Simulation summary

When the reaction Al(PEt3)2* + 3 F* → AlF3(PEt3)2(g) at the added Al atom (originally bonded to 5 F) on α-AlF3 (01-12) surface with one additional AlF3 unit on it (lateral cell area of 1.92 nm²) is calculated with r2SCAN+rVV10 (remark: not checked against measurements; a state may be metastable), the desorption energy of the etch product is 3.87 eV.
We ran HSE06//r2SCAN+rVV10 on the removal of one surface atom as CF(g) on initially bare diamond(100), with symmetric dimers (2×1), after adsorbing 1.0 HF per nm² (lateral cell area of 1.01 nm²) (remark: not checked against measurements; an upper bound; r2SCAN+rVV10's magnetism here may be an artefact) and found that its removal energy (at the easiest site found, with any ligands taken from the surface) is 8.63 eV.
We ran ωB97M-V/SMD//B3LYP-D4 on aqueous NH3-assisted H2O2 oxidation of the Si-H bond of SiH(GeH3)2-H, a cluster model for SiGe (3 extra explicit H2O, preassociated etchant at 1 mol/L, multistep oxidation) (remark: this method missed its lab check; the change with temperature is unreliable) and found that its Gibbs energy barrier at 80 °C (largest rise from the reactants or any minimum reached first) is 128.3 kJ/mol and its log10 of the Eyring rate per bond in s⁻¹ (80 °C, 1 mol/L of preassociated etchant) is -6.1.
We ran optB88-vdW//rev-vdW-DF2 on the step SiH3CH3* → CH3* + SiH3* on the (100) surface of CoSi, Co/Si-terminated, precovered with 0.6 iPr-dad per nm² (1.56 nm² cell, iPr-dad: 1,4-diisopropyl-1,4-diazabutadiene) (remark: the same calculation in rev-vdW-DF2 missed its lab check on clean surfaces' barriers; the barrier may be too high, as the path starts above the reactants' lowest state; the clean surface was searched harder than the layer; the clean surface's value is doubtful; the clean surface's cell may differ in width) and found that its energy of the transition state less that on the clean surface, both relative to the gas is 0.18 eV.
We ran rev-vdW-DF2//r2SCAN+rVV10 on the etch step (*Ge)GeCl3 + Cl(g) → *Ge• + GeCl4(g) (Cl• breaking the last Ge-Ge back bond; once the site has reacted with 2 HCl) on Ge(111), with one H on each top Ge atom (1.25 nm² cell) (remark: r2SCAN+rVV10 missed its lab check on barriers; a barrierless path may exist; semilocal DFT tends to lower or remove radicals' barriers; without the halogen atom's spin-orbit coupling) and found that its transition-state energy (relative to the separated reactants) is -0.31 eV.
We ran PW6B95-D3(BJ)//ωB97X-D3(BJ) on the gas-phase oxygen transfer Rh(C2H4)2(acac) + N2O → RhO(C2H4)2(acac) + N2 (acac: acetylacetonate) (remark: the same calculation in ωB97M-V missed its lab check on activation energies; spin-contaminated; a far lower saddle may exist) and found that its activation enthalpy at 298 K (from separated reactants, singlet path) is 177.2 kJ/mol.
When a Cl atom (in BCl2; bonded to B; one of 2 alike) of reacted BCl3 (split into BCl2 (on Si) and Cl (on Si)) on clean silicon (111) surface with its 2×2 adatom–rest-atom reconstruction (adsorbed at an areal density of 0.65/nm²) is calculated with PBEsol ΔSCF on r2SCAN+rVV10 geometries (remark: its lab check passed, but had no case like this; the real surface's full reconstruction is left out; other products may be lower; less sure, as electrons probably drifted into a level that the hole pulls down), the core-level Cl 2p3/2 binding energy (from the vacuum level of the adsorbate-free surface, calibrated to one measured line) is 204.58 eV.
We ran rev-vdW-DF2 on the AlH3I* → AlH3* + I* step on Al-terminated D0₂₃-ZrAl3(110) (remark: this method missed its lab check) and found that its activation barrier from the adsorbed reactant is 0.06 eV.
When a Zn atom (bonded to 4 O at 1.90 to 1.98 Å) in amorphous oxide of In and Zn in the atomic ratio 1:3 (defect-free quenched configuration #7) is calculated with r2SCAN meta-GGA (remark: such values missed their lab check; a learned potential made the glass), the quadrupole coupling C_Q of ⁶⁷Zn is -14.6 MHz and the field-gradient asymmetry η is 0.72.
We ran r2SCAN meta-GGA on brittle cleavage parallel to the (101) crystallographic plane of tetragonal ZrO2 (zirconium dioxide) (P42/nmc) (tetragonal phase, both surfaces O-terminated, cleaved across a 1.17 Å interplanar gap) (remark: on a k-mesh that may miss the band edges) and found that its computed band gap (at a rigid opening of 1.05 Å) is 4.08 eV, its computed band gap (at a rigid opening of 1.4 Å) is 4.01 eV, its computed band gap (at a rigid opening of 1.9 Å) is 3.96 eV, its computed band gap (at a rigid opening of 2.6 Å) is 3.90 eV and its computed band gap (at a rigid opening of 3.6 Å) is 3.86 eV.
When nickel incorporated on the aluminum sublattice (Ni_Al) in wurtzite aluminum nitride (charge -2, spin 1/2, about Cs symmetry, nucleus: Ni with 4 N at 2.06 to 2.18 Å, part of the defect and with the most spin) is calculated with r2SCAN on HSE06 geometries (remark: transition-metal guests' couplings missed their lab check; the orbital term is left out, and may be large), the axial ⁶¹Ni hyperfine coupling b (A∥ = a + 2b) is -78.6 MHz.
When the etch step *GaCl2 + Cl2(g) → *GaCl2-Cl + Cl (on 1 As), where Cl is shared with Ga (Cl2 splitting its Cl-Cl bond; once the site has reacted with 2 Cl2) on clean GaAs(110) surface (periodic slab with a lateral area of 1.35 nm²) is calculated with rev-vdW-DF2//r2SCAN+rVV10 (remark: not checked against measurements), the reaction energy (from the separated reactants to the product) is -3.07 eV.